Simulation summary

rev-vdW-DF2 gives the step SiH3CH3* → SiH2CH3* + H* on Cl-precovered CsCl-type RuSi(110) (Ru/Si termination, 7.2 Cl nm⁻²) (0.97 nm² surface supercell) (remark: this method missed its lab check on clean surfaces' barriers; the surface itself rearranges; the layer rearranges into a higher form than its reference, and a lower one may exist) a reverse barrier referenced to the products adsorbed separately of 0.45 eV, an E_TS relative to the gas-phase reactant of -0.46 eV and a transition-state energy relative to that on the clean surface, both referenced to the gas phase of 0.83 eV.

RPBE//rev-vdW-DF2 predicts that H2* → 2 H* on ethylbenzene-precovered Mo(321) (1.8 PhEt nm⁻²) (1.67 nm² cell, PhEt: ethylbenzene) has a reverse barrier referenced to the products adsorbed separately of 0.75 eV and an E_TS relative to the gas-phase reactant of 0.01 eV.

RPBE//rev-vdW-DF2 predicts that CH3CH2I(ad) → CH2CH2I(ad) + H(ad) on Cp/Ir(111) (Cp precoverage 1.9 × 10¹⁴ cm⁻²) (1.61 nm² surface supercell) (remark: the layer has a lower arrangement that the search missed; further bonds break past the saddle) has a reverse barrier referenced to the products adsorbed separately of 0.14 eV.

optB88-vdW//rev-vdW-DF2 predicts that the reaction Si2H6* → 2 SiH3* on Ni-terminated δ-Ni2Si(100) (axes b < a < c) precovered with 2.9 PF3 per nm² (1.05 nm² surface supercell) (remark: the same calculation in rev-vdW-DF2 missed its lab check on clean surfaces' barriers; the layer rearranges into a higher form than its reference, and a lower one may exist; the barrier may be too high, as the path starts above the reactants' lowest state; the saddle has no imaginary mode on a rigid slab; the barrier may be too low, as DFT didn't follow the whole path; an earlier saddle may be higher) has a reverse barrier referenced to the products adsorbed separately of 1.33 eV.

RPBE//rev-vdW-DF2 predicts that SiHCl3* → SiHCl2* + Cl* on tetragonal MoSi2(112), Si-terminated, 2.4 (CH3)3CN nm⁻² precoverage (1.65 nm² surface supercell) (remark: the layer rearranges into a higher form than its reference, and a lower one may exist; the barrier may be too low, as DFT didn't follow the whole path) has a reverse barrier referenced to the products adsorbed separately of 2.37 eV.

RPBE//rev-vdW-DF2 predicts that the reaction SiHCl3* → SiHCl2* + Cl* on Si-terminated NbSi2(10-12) precovered with 7.8 CH3 per nm² (1.53 nm² cell) (remark: the surface itself rearranges; the barrier may be too high, as the path starts above the reactants' lowest state; the layer rearranges into a higher form than its reference, and a lower one may exist; may include a further rebuilding of the surface; the barrier may be too low, as DFT didn't follow the whole path) has a reverse barrier referenced to the products adsorbed separately of 2.23 eV.

RPBE//rev-vdW-DF2 predicts that the reaction SiHCl3* → SiHCl2* + Cl* on Si-terminated Mo3Si(110) precovered with 3.7 PF3 per nm² (1.35 nm² cell) (remark: a lower path, on which other bonds change too, may exist) has a reverse barrier referenced to the products adsorbed separately of 0.86 eV.

RPBE//rev-vdW-DF2 gives the reaction CH3OH* + F* → CH3O* + HF* on Ru(0001) precovered with 11.8 F per nm² (1.02 nm² cell) (remark: an adsorbed state may be short-lived; only an estimate, as no saddle converged) a reverse barrier referenced to the products adsorbed separately of 1.20 eV.

optB88-vdW//rev-vdW-DF2 gives the decomposition of Si3H8* to SiH3SiH2* + SiH3* on Cp-covered Co/Si-terminated CoSi(100) at 1.9 Cp/nm² (1.56 nm² surface supercell) (remark: the same calculation in rev-vdW-DF2 missed its lab check on clean surfaces' barriers) a reverse barrier referenced to the products adsorbed separately of 1.02 eV and an E_TS relative to the gas-phase reactant of -2.46 eV.

r2SCAN+rVV10//rev-vdW-DF2 predicts that the reaction BH3* + F* → BH2* + HF* on Rh(111) precovered with 11.9 F per nm² (1.01 nm² surface supercell) (remark: the same calculation in rev-vdW-DF2 missed its lab check on clean surfaces' barriers; an adsorbed state may be short-lived; only an estimate, as no saddle converged; the slab's lower magnetic state isn't used) has a reverse barrier referenced to the products adsorbed separately of 2.55 eV.

optB88-vdW//rev-vdW-DF2 predicts that SiH2I2(a) → SiH2I(a) + I(a) on Si-terminated t-WSi2(112) predosed to a coverage of 12.9 O atoms/nm² (1.24 nm² surface supercell) (remark: the same calculation in rev-vdW-DF2 missed its lab check on clean surfaces' barriers; the surface itself rearranges; may include a further rebuilding of the surface; only an estimate, as no saddle converged) has a reverse barrier referenced to the products adsorbed separately of 1.80 eV and an E_TS relative to the gas-phase reactant of 0.59 eV.